First-principles data

Within DFT-PBEsol, ordered ScGa<sub>0.5</sub>Al<sub>0.5</sub>O<sub>3</sub> in Cm is found to have a crystallographic density D<sub>x</sub> of 4.282 g/cm^3, a mean nearest-neighbour (NN) spacing of 1.897 Å, a cell length a of 12.07 Å, a unit-cell parameter b of 3.160 Å, a c of 5.772 Å and a β (conventional cell) of 95.31 degrees.
Sn<sub>2</sub>CS in P6<sub>3</sub>/mmc was studied in DFT-PBEsol, where its crystallographic density D<sub>x</sub> equals 6.644 g/cm^3, its mean nearest-neighbour (NN) spacing equals 2.525 Å, its cell length a equals 3.568 Å, its c equals 12.76 Å and its average of the 3 shortest interatomic distances from the Sn site equals 2.434 Å.
Within DFT-PBE, zinc blende boron nitride (+2% isotropic strain within the (001) plane) is found to have a crystallographic density D<sub>x</sub> of 3.357 g/cm^3, a mean nearest-neighbour (NN) spacing of 1.586 Å, a shortest N–neighbor distance in the first coordination shell of 1.586 Å, a longest center-to-vertex distance in the N coordination polyhedron of 1.586 Å and a relative change in the (001) interplanar spacing of -0.866 %. Experiment gives unstrained BN (cubic, zincblende, F-43m) a density of 3.48 g/cm³ (theoretical density).
silver gallium diselenide (AgGaSe<sub>2</sub>) in Ama2 was studied in DFT-PBEsol, where its crystallographic density D<sub>x</sub> equals 5.632 g/cm^3, its mean nearest-neighbour (NN) spacing equals 2.453 Å, its cell length a equals 8.313 Å, its unit-cell parameter b equals 8.328 Å, its c equals 11.43 Å and its average of the 4 shortest interatomic distances from the Se site equals 2.527 Å. In experiments on AgGaSe2 (chalcopyrite, I-42d), the density is 5.7 g/cm³ (298 K).
Within DFT-PBEsol, InGa<sub>2</sub>As<sub>3</sub> in P3m1 (remark: doubtful) is found to have a crystallographic density D<sub>x</sub> of 5.398 g/cm^3.
Within DFT-PBE, Sc<sub>2</sub>CaS<sub>4</sub> in Fd-3m is found to have a crystallographic density D<sub>x</sub> of 2.541 g/cm^3, a mean nearest-neighbour (NN) spacing of 2.622 Å, a cell length a of 11.05 Å and an average of the 6 shortest interatomic distances from the Sc site of 2.614 Å.
HfNbN2 in P4/mmm was studied in DFT-PBEsol, where its crystallographic density D<sub>x</sub> equals 11.40 g/cm^3, its mean nearest-neighbour (NN) spacing equals 2.217 Å, its cell length a equals 3.136 Å, its c equals 4.437 Å and its average of the 6 shortest interatomic distances from the Nb site equals 2.218 Å.
Within PBE+D3(BJ), MoReS<sub>4</sub> in Cm is found to have a crystallographic density D<sub>x</sub> of 6.658 g/cm^3, a mean nearest-neighbour (NN) spacing of 2.386 Å, a cell length a of 12.15 Å, a unit-cell parameter b of 3.119 Å, a c of 5.464 Å and a β (conventional cell) of 98.76 degrees.
Cs2PbGeBr6 in P4/mmm was studied in DFT-PBEsol, where its crystallographic density D<sub>x</sub> equals 4.626 g/cm^3, its mean nearest-neighbour (NN) spacing equals 3.033 Å, its cell length a equals 5.703 Å, its c equals 22.62 Å and its average of the 6 shortest interatomic distances from the Pb site equals 2.887 Å.
Within DFT (LDA), PdPt<sub>2</sub>Si<sub>3</sub> in P4mm is found to have a crystallographic density D<sub>x</sub> of 11.42 g/cm^3, a mean nearest-neighbour (NN) spacing of 2.425 Å, a cell length a of 3.383 Å, a c of 14.77 Å and an average of the 10 shortest interatomic distances from the Pt site of 2.675 Å.
Within DFT-r2SCAN, AuAg2NiIn in R3m is found to have a crystallographic density D<sub>x</sub> of 11.43 g/cm^3, a mean nearest-neighbour (NN) spacing of 2.734 Å, a cell length a of 2.983 Å, a c of 33.16 Å and an average of the 12 shortest interatomic distances from the Ni site of 2.809 Å.
Within DFT-PBE, niobium tetratelluride (NbTe<sub>4</sub>) in P4/mcc is found to have a crystallographic density D<sub>x</sub> of 6.595 g/cm^3, a mean nearest-neighbour (NN) spacing of 2.902 Å, a cell length a of 6.623 Å, a c of 6.926 Å and an average of the 8 shortest interatomic distances from the Nb site of 2.902 Å. As measured, it has a = 6.499, c = 6.837 Å (tP10 subcell, subcell of the true structure).